Computed values

C15 Laves phase Pd2Ba, r2SCAN structure / r2SCAN + Boltzmann transport with a constant relaxation time (remark: this method missed its lab check on Hall coefficients for a constant mean free path; the mean Hall coefficient's sign depends on the scattering that is assumed) / ordinary weak-field Hall coefficient at 295 K (negative if electron-like): 15.7 ×10⁻¹⁰ m³/C
pristine Ru(0001), HfCl4 adsorbed on a full inhibitor layer of N,N-dimethylaniline (bound by PhNMe2 → C8H10N* + ½ H2; 1.9 per nm²), 1.57 nm² cell, gas at 10 Pa / transition-state theory on optB88-vdW//r2SCAN+rVV10 (remark: not checked against measurements; with estimated vibrations) / log10 of the equilibrium fractional coverage by the intact molecule, ignoring reactions (250 °C): -6.8
GaAs / HSE06 (partly with r2SCAN force constants) + Boltzmann transport (3- and 4-phonon and isotope scattering) (remark: only informally compared with measurements) / lattice thermal conductivity at 200 K: 75.3 W/(m K) / lattice thermal conductivity at 300 K: 46.2 W/(m K) / lattice thermal conductivity at 400 K: 32.9 W/(m K) / lattice thermal conductivity at 600 K: 20.5 W/(m K); vs experimental value: thermal conductivity 46 W/(m K) (typical value)
β-Si3N4(0001) with 6.0 surface NH2 and 6.0 surface NH species per square nanometre, reaction N-Hf(NH2)(NMe2)2* + NH3 → N-Hf(NH2)2(NMe2)* + HNMe2 (co-reactant's ligand exchange; following N-H* + Hf(NMe2)4 → N-Hf(NMe2)3* + HNMe2 and then N-Hf(NMe2)3* + NH3 → N-Hf(NH2)(NMe2)2* + HNMe2; the grafted Hf is bonded to one NH and one NH2 of the surface), 1.50 nm² cell / r2SCAN+rVV10 (remark: this method missed its lab check on barriers) / activation barrier (from the adsorbed state): 0.80 eV / transition-state energy (relative to the separated reactants): 0.21 eV / reverse barrier (from the adsorbed products): 0.39 eV / overall barrier (largest rise from any state to a later one, desorption included): 0.93 eV